Simulation summary

bare (001)-oriented monoclinic HfO2 surface, ordered monolayer of the thiol C6H5F9S (R-SH → RS* + H*, R = 1H,1H,2H,2H-perfluorohexyl, H* on a surface anion), molecules packed at 3.79 per nm², 1 to a cell
functional: rev-vdW-DF2
remark: this kind of calculation missed its lab check; such tilts were far too large
off-normal tilt of the molecular chains: 25 °

(101) surface of α-cristobalite SiO2 with 4.9 Q³ silanols/nm², band of the antisymmetric N-H stretch of NH2 bonded to N and Ru (one mode per cell) at the reacting site after the step O-Ru(EtCp)* + N2H4 → O-Ru(NHNH2)* + EtCpH (earlier: Ru(EtCp)(dmpd) binds at O-H and loses dmpd as Hdmpd; dmpd = 2,4-dimethylpentadienyl), 1.6 nm² supercell
functional: DFT-PBEsol
remark: the product may have lower forms
mean bond distance of the stretching bonds: 1.028 Å